DFT results

crystal; symmetry; theory; percentage of magnetic-ion-derived states at the poorer edge of the DMFT gap Eg, reported as 0 if Eg is zero or set by a wide band [%]
intermetallic Nb₂MnCo₃; No. 194; PBEsol+DMFT at 600 K with a fixed double counting; 0.00